First-principles data

## Sn6GePb9 [R3m]
RPBE results
formation energy: 0.16 eV/atom

## KBiTi2O6 [P4/mmm]
MACE-MPA-0 (machine-learned potential) results
formation energy: -2.54 eV/atom

## NbAg7 [Im-3m]
MACE-MPA-0 (machine-learned potential) results
formation energy: 0.29 eV/atom

## Ni6SiS2 [I4mm]
r2SCAN+rVV10 results
remark: doubtful: it includes the strain energy of another functional's geometry
formation energy: -0.44 eV/atom

## GeSc2SeTe3 [Imm2]
AM05 results
formation energy: -0.91 eV/atom

## HfZrS4 [P-4m2]
PET-OMAD-S (machine-learned potential) results
formation energy: -1.38 eV/atom

## MgZn3Se4 [Pmm2]
LAK results
formation energy: -1.03 eV/atom

## Li2Co3F8 [R-3m]
rev-vdW-DF2 results
formation energy: -2.12 eV/atom

## SbTaAs2Cl2 [P3m1]
DFT (LDA) results
remark: doubtful: it includes the strain energy of another functional's geometry
formation energy: -0.41 eV/atom

## NbSnS3Se [P3m1]
PW91 results
remark: doubtful: it includes the strain energy of another functional's geometry
formation energy: -0.61 eV/atom

## CdCl2 [Pnnm]
DFT (LDA) results
formation energy: -1.24 eV/atom
lab value: CdCl2 (R-3m): formation enthalpy = -389 kJ/mol (298 K)

## In4Te5S [Cm]
PBE+D3(BJ) results
remark: doubtful: it includes the strain energy of another functional's geometry
formation energy: -0.28 eV/atom

## Sn6BiAs3 [R-3m]
DFT-PBEsol results
formation energy: 0.17 eV/atom

## In4Ga3Sb7 [R3m], ordered, space group R3m, 29% unlike pairs
DFT-PBEsol results
formation energy: -0.07 eV/atom

## Hg2Ga [P-62m]
r2SCAN+rVV10 results
remark: doubtful: it includes the strain energy of another functional's geometry
formation energy: 0.14 eV/atom

## Ga3ScO6 [R3], ordered, space group R3, 39% unlike pairs
MACE-MPA-0+D3(BJ) (machine-learned potential) results
formation energy: -2.47 eV/atom

## Al5InGa2P2As6 [Pm]
DFT-PBEsol results
formation energy: -0.39 eV/atom

## In2GaAlO6 [R3]
DFT (LDA) results
remark: doubtful: it includes the strain energy of another functional's geometry
formation energy: -2.44 eV/atom

## In2Al3BN6 [P3m1]
DFT (r2SCAN) results
formation energy: -0.71 eV/atom

## CaZnSSe [P3m1]
rSCAN results
formation energy: -1.39 eV/atom

## ZrRh3B2 [P6/mmm]
SevenNet-l3i5 (machine-learned potential) results
formation energy: -0.60 eV/atom

## W2V3C5 [I-4m2]
SCAN results
remark: doubtful: it includes the strain energy of another functional's geometry
formation energy: 0.24 eV/atom

## Ag6SbAsO8 [P23]
MACE-MPA-0 (machine-learned potential) results
formation energy: -0.72 eV/atom

## CdSnO3 [R32]
DFT-PBEsol results
formation energy: -1.46 eV/atom

## CsAu2Br3 [Cmcm]
LAK results
remark: doubtful: it includes the strain energy of another functional's geometry
formation energy: -0.89 eV/atom

## Zn3InGaO6 [R3m]
MACE-MPA-0+D3(BJ) (machine-learned potential) results
formation energy: -1.59 eV/atom

## CsInNb2O7 [P4/mmm]
DFT (r2SCAN) results
formation energy: -2.38 eV/atom

## YGaO3 [R-3c]
SevenNet-0 (machine-learned potential) results
formation energy: -2.68 eV/atom

## Al4TeSeS2 [P3m1]
PBE+D3 results
formation energy: -0.68 eV/atom

## InYTe3 [Cc]
DFT-PBE results
formation energy: -0.76 eV/atom

## CdHgS2 [P-4m2]
r2SCAN+D4 results
formation energy: -0.53 eV/atom

## Y5AsSe3Te3 [P3m1]
DFT (LDA) results
formation energy: -1.11 eV/atom